Within r2SCAN+rVV10, tin monoxide (P6<sub>3</sub>mc, hexagonal) (remark: doubtful: it includes the strain energy of another functional's geometry) is found to have a ΔE (vs. Cmc21 phase) of 421.6 meV/atom.
VTaO<sub>4</sub> (Cmmm, orthorhombic) was studied in PET-OMat-S (machine-learned potential), where its ΔE (vs. Cmc21 phase) equals -121.1 meV/atom.